CuAcSe2 (#14) was studied in HSE06 hybrid DFT, where its theoretical smallest direct gap equals 1.91 eV.
Within HSE with 33% exact exchange, aluminum-doped GeO2 with a dopant concentration of 10^18 cm⁻³, annealed at 700 °C after growth at 700 °C, an anion share of 1 and a hydrogen partial pressure of 10^0 bar (remark: hydrogen from H2 or its compound with the anion, whichever gives it the lower chemical potential) is found to have an acceptor level measured from the valence-band edge of 0.692 eV.
AuBO3 (#148) was studied in HSE06 hybrid DFT, where its theoretical smallest direct gap equals 2.20 eV.
Within r2SCAN+rVV10, the (10-12) surface of PbMg2I6 (P-3m1) (remark: perhaps lowered by a distortion) is found to have a surface energy per unit area of 0.07 J m⁻².
A (011) slab of HfNF (#43) was studied in r2SCAN meta-GGA, where its surface energy per unit area equals 1.08 J m⁻².
BaTa2O3(AsO4)2 (R-3c) was studied in DD-r2SCANH with spin-orbit coupling, where its excess of the smallest direct bandgap over the fundamental bandgap at the DD-r2SCANH level equals 0.00 eV.
CrGeTe2 (#123) was studied in HSE06 hybrid DFT, where its crystallographic density D_x equals 6.37 g cm⁻³.
Within r2SCAN with spin-orbit coupling, GaBe4AsTe4 (#44) is found to have a r2SCAN spin splitting at the valence band maximum of 2 meV, an α_R (VBM, r2SCAN) of 0.25 eV Å, a fraction of the valence-band-edge spin texture along a single axis (r2SCAN) of 92 %, an overall proportion of VBM spin polarization along one axis from r2SCAN of 80 % and a CB-edge spin splitting Δ_c from r2SCAN of 10 meV.